First-principles data

In experiments on Al2O3 (phase not stated), the mean surface energy is 0.9 J/m². When orthorhombic alumina(201) (Pbcn) is calculated with r²SCAN, the surface energy γ is 1.70 J/m².

We ran r²SCAN on the (110) surface of NiAl3 (Pnma) (no spin) and found that its surface energy γ is 1.40 J/m².

We ran r²SCAN on K2HfF6 (Fm-3m) and found that its magnetic moment per atom is 0.00 μ_B/atom.

We ran r²SCAN on Ti2MoPb (P4/mmm) and found that its bulk modulus is 138 GPa.

When tetragonal CsAlS₂ (I4/mcm) is calculated with HSE06, the theoretical E_gap is 4.48 eV.

We ran r²SCAN on orthorhombic YCoNi(031) (Imma) and found that its surface energy γ is 1.60 J/m².

When BaSn3S4 (Pm) is calculated with r²SCAN+rVV10, the calculated density is 4.89 g/cm³, the decomposition energy ΔEd (compound minus competing phases) is 43 meV atom⁻¹ and the cohesive energy per atom is 4.08 eV/atom.

We ran r²SCAN on monoclinic iron germanide(31-2) and found that its surface energy γ is 1.32 J/m².

When orthorhombic Ba₃CrO₆ (Cmc2₁) is calculated with r²SCAN, the enthalpy of formation is -2.64 eV/atom.

We ran r²SCAN on hexagonal Zr₂GaN(10-10) (P6₃/mmc) and found that its surface energy γ is 1.57 J/m².

When cubic MnSc₂O₄ (Fd-3m) is calculated with HSE06, the largest local moment is 4.14 Bohr magnetons, the saturation magnetisation μ_0M_s is 0.00 T and the energy of the lowest non-ferromagnetic order relative to the ferromagnetic state is -6 meV per magnetic atom.

We ran r²SCAN on tetragonal Ti₆Al₂N (I4/mmm) (remark: the magnetic order is undecided) and found that its magnetic moment per atom is 0.08 μ_B/atom.

We ran r²SCAN+U on triclinic Ni₅(PO₄)₄ (P-1) and found that its enthalpy of formation is -1.89 eV/atom.

We ran r²SCAN+rVV10 on orthorhombic La₄AsTe₃ (Cmmm) and found that its cell volume per atom is 32.7 Å^3/atom.

We ran derived from the RPA on formation and cohesion (on r²SCAN's orbitals) on rock-salt ScP (Fm-3m) and found that its RPA formation energy of the compound per P atom is -3.25 eV.

When cubic Nb₂MoRu (Fm-3m) is calculated with r²SCAN, the magnetic moment per atom is 0.00 μ_B/atom.